When BiAuH4 (Cmmm) (at a pressure of 6 GPa) is calculated with r²SCAN+D4, the DOS near EF (about ±0.2 eV) is 0.197 states/eV per atom.
We ran DFT-LDA on Sc4InN5 (Immm) (+2.4% uniaxial strain along [001], other dimensions held) and found that its hole effective mass (harmonic mean over directions) is 0.455 m₀, its strain energy is 7.462 meV atom⁻¹ and its applied uniaxial stress (σ > 0 for tension) is 9.351 GPa.